Calculated properties

compound	method	remark	exchange rate per path with a surface atom at 25 °C [s⁻¹]	exchange rate per path with a surface atom at 100 °C [s⁻¹]	exchange rate per path with a surface atom at 250 °C [s⁻¹]	exchange rate per path with a surface atom at 400 °C [s⁻¹]
Cu/Al(111) (single adatom, 1.5% biaxial compression)	transition-state theory on PBEsol with r2SCAN+rVV10's prefactor	not checked against measurements; the prefactor is assumed, and may be tenfold off	750	61000	9e+06	1.4e+08